Simulation summary

At the HSE level, In₃Ga₂Te₅ (space group C2/m) shows a calculated band gap of 0.00 eV.

At the r²SCAN level, Sr3Cu2Zn2As4 (space group P-3m1) shows a lattice constant a of 4.235 Å and a lattice constant c of 15.82 Å.

According to HSE12s, a neutral vacancy on the Sb sublattice (VSb) (4-fold site) in Ca₃Ni₂Zn₂Sb₄ (space group P3̄m1) (33-site supercell) has a density of states within about 0.4 eV of the Fermi level of 0.318 states/eV per atom.

According to TASK, a 2D sheet of In₂TeSe (space group P3̄m1) (2-layer-thick film) has an ionization energy of 5.80 eV.